| crystal | case | method | result |
|---|---|---|---|
| [WF₆(H₂O)] dissolved in water | capped trigonal prismatic, singlet | ωB97M-V/SMD//B3LYP-D4 with no outer waters | minimum W–F Wiberg bond order 0.72; max. WBI(W–F) 0.77; WBI(W–OH₂) 0.37 |
| aqueous [WOF5(OH)]²⁻ | pentagonal bipyramidal, singlet | ωB97M-V/SMD//B3LYP-D4 with no outer waters | minimum W–F Wiberg bond order 0.44; max. WBI(W–F) 0.56; Wiberg bond index (WBI) of the W–oxo bond 1.72; bond order between tungsten and coordinated OH⁻ from Wiberg analysis 0.71 |